Computed values

| formula | symmetry | system | functional | remark | result |
|---|---|---|---|---|---|
| A15 W3Si | Pm-3n | neutral W vacancy, 32-atom cell | r²SCAN | - | D(E) averaged from about 0.4 eV below to about 0.4 eV above EF 0.422 states/eV per atom |
| rocksalt CrN | - | Hf at the Cr position (Hf_Cr), 12.5% Hf doping | LDA | not the ground state; doubtful | D(E) averaged from about 0.4 eV below to about 0.4 eV above EF 0.791 states/eV per atom; electron spin polarization in an energy window around EF 46.15 %; net μ_spin per cell 11.49 Bohr magnetons; largest local spin magnetic moment μ_spin 1.891 Bohr magnetons |
| YAl | Pm-3m | neutral Al vacancy, 32-atom cell | vdW-DF-cx | - | D(E) averaged from about 0.4 eV below to about 0.4 eV above EF 0.508 states/eV per atom |
| tetragonal CuRh5Sc2B2 | P4/mbm | Fe at the Cu position (Fe_Cu), site fraction 1/4 | HSE12s | - | D(E) averaged from about 0.4 eV below to about 0.4 eV above EF 0.301 states/eV per atom; electron spin polarization in an energy window around EF 3.24 %; net μ_spin per cell 6.176 Bohr magnetons; largest local spin magnetic moment μ_spin 3.897 Bohr magnetons |
| monoclinic W4MoNbCN5 | Pm | - | PBEsol | - | D(E) averaged from about 0.4 eV below to about 0.4 eV above EF 0.425 states/eV per atom; alloy formation enthalpy from the Pm parent compounds NbW5CN5 and NbMo5CN5 -11.48 meV per atom |
| orthorhombic BiAg14Au | Amm2 | neutral O at an interstitial site (O_i), simulation box of 32 atoms | HSE06 | - | D(E) averaged from about 0.4 eV below to about 0.4 eV above EF 0.245 states/eV per atom |
| CaSb2 | Fddd | - | HSE12s | doubtful | D(E) averaged from about 0.4 eV below to about 0.4 eV above EF 0.239 states/eV per atom |
| NbPdCu4 | F-43m | neutral Cu-on-Nb antisite, 24-atom cell | HSE06 | - | D(E) averaged from about 0.4 eV below to about 0.4 eV above EF 0.340 states/eV per atom |
| trigonal WNb3Si2C6 | P3m1 | neutral C vacancy (V_C) (site 5 of 6), simulation box of 36 atoms | rev-vdW-DF2 | - | D(E) averaged from about 0.4 eV below to about 0.4 eV above EF 0.469 states/eV per atom |
| orthorhombic SnAl2Cu7Pd2 | Imm2 | - | BEEF-vdW | - | D(E) averaged from about 0.4 eV below to about 0.4 eV above EF 0.326 states/eV per atom |
| hexagonal Co7Ru5 | P-6m2 | - | HISS | - | D(E) averaged from about 0.4 eV below to about 0.4 eV above EF 0.444 states/eV per atom; electron spin polarization in an energy window around EF -22.98 %; largest local spin magnetic moment μ_spin 2.314 Bohr magnetons |
| TiHfZrTaSe8 | Cm | - | MS-B86bl | - | D(E) averaged from about 0.4 eV below to about 0.4 eV above EF 0.335 states/eV per atom |